Calculated properties

## Cu$_{2}$FeCl$_{4}$ in I$\bar{4}$2m
MACE-MPA-0 (machine-learned potential) results
E$_{form}$: -0.63 eV per atom

## SrCaAl4O8 in Pm
AM05 results
remark: doubtful
average electron effective mass: 0.45 m₀